First-principles data

| formula | symmetry | functional | mean interatomic distance between arsenic and its 9 nearest neighbouring atoms [angstrom] |
|---|---|---|---|
| Sr4SbAs | Cmcm | r2SCAN | 3.451 |